tetragonal Pt3Cu (space group I4/mmm)
functional: PBEsol
mean atomic volume: 14.2 Å^3/atom

trigonal InPbCrF6 (space group P3)
functional: r2SCAN+rVV10
bulk modulus: 27 GPa

monoclinic GaBr2I (space group C2/m)
functional: HSE06+D3
unit cell dimension a: 12.91 Å
lattice constant b: 8.074 Å
c-axis lattice parameter: 7.720 Å
ρ: 3.606 g/cm³
mean nearest-neighbour (NN) spacing: 2.373 Å
conventional unit cell angle β: 125.3 degrees

thortveitite (Sc2Si2O7) (space group C2/m)
functional: G0W0+BSE
binding energy of the lowest Q = 0 exciton: 1.167 eV
excitation energy of the lowest-lying bright excitonic state: 6.681 eV
589 nm refractive index with excitonic contributions included: 1.844
measured: refractive index 1.809 (thortveitite, single crystal, at 589 nm, greatest principal value)

tetragonal Co2MnAl (space group P4/mmm)
functional: SevenNet-0 (machine-learned potential)
Hill-averaged shear modulus G_H: 64.99 GPa
E_VRH: 175.0 GPa
C11: 282.8 GPa
C12: 105.2 GPa
C13: 176.4 GPa
C33: 231.6 GPa

monoclinic Hg2Pd3 (space group C2/m), in the Hg2Ag3 lattice
functional: PBEsol
remark: without LO-TO splitting
highest optical phonon frequency at Γ: 131 cm⁻¹

orthorhombic barium aluminate (BaAl2O4) (space group Ama2), (001) in-plane biaxial strain of +1%
functional: r²SCAN
static dielectric constant ε_0: 10.6

tetragonal LaOsSi3 (space group I4mm)
functional: optPBE-vdW
near-Fermi-level density of states (DOS, window half-width ≈ 0.2 eV): 0.389 states/eV per atom

tetragonal Ni2AuCd (space group P4/mmm)
functional: HSE06
near-Fermi-level density of states (DOS, window half-width ≈ 0.2 eV): 0.296 states/eV per atom
⟨v_F⟩: 6.481 10⁵ m/s

triclinic LiGaGeSeS3 (space group P1)
functional: PBEsol
remark: without LO-TO splitting
highest optical phonon frequency at Γ: 380 cm⁻¹

tetragonal ScPt2Ga (space group I-4m2)
functional: PBEsol
mean atomic volume: 15.7 Å^3/atom

SrCuPb (space group P63/mmc)
functional: PET-MAD-S 1.6 (machine-learned potential)
mean atomic volume: 27.6 Å^3/atom

rhombohedral CsLaIn2Br6 (space group R3)
functional: HISS
remark: without LO-TO splitting
highest optical phonon frequency at Γ: 153 cm⁻¹

Sc2In2GaN5 (space group R-3m)
functional: r²SCAN
remark: without LO-TO splitting
highest optical phonon frequency at Γ: 646 cm⁻¹

wolframite-type magnesium tungstate
functional: r²SCAN
lowest optical phonon frequency at Γ (imaginary shown as negative): 97.71 cm⁻¹

1T-hafnium diselenide, uniaxial strain ε = -2.4% along [11-20]
functional: HSE06+D3(BJ)
lowest optical phonon frequency at Γ (imaginary shown as negative): 108.9 cm⁻¹

Cu2Se (space group C2/m)
functional: PBEsol+D3(BJ)
near-Fermi-level density of states (DOS, window half-width ≈ 0.2 eV): 0.149 states/eV per atom

hexagonal CaRh3SnGe (space group P-6m2)
functional: r2SCAN+D3(BJ)+SOC
mean atomic volume: 18.2 Å^3/atom

rhombohedral ScAs3S6 (space group R3m)
functional: SCAN
m_e*: 0.24 mₑ

Sc2S2Se (space group Immm)
functional: rev-vdW-DF2
mean atomic volume: 22.3 Å^3/atom

CrB-type ScSi (space group Cmcm), at 2.5 GPa
functional: LDA
mean atomic volume: 16.8 Å^3/atom

tetragonal Mn2InGe (space group P4/mmm)
functional: PBEsol+SOC
near-Fermi-level density of states (DOS, window half-width ≈ 0.2 eV): 0.604 states/eV per atom
maximum atom-resolved spin moment: 1.947 μB
maximum absolute m_orb over all atomic sites: 0.023 μB

hexagonal WTiGe2 (space group P-6m2)
functional: r2SCAN+SOC
mean atomic volume: 15.8 Å^3/atom

rhombohedral Li4ZnN2 (space group R-3m)
functional: PET-OMAD-S (machine-learned potential)
remark: without LO-TO splitting
highest optical phonon frequency at Γ: 706 cm⁻¹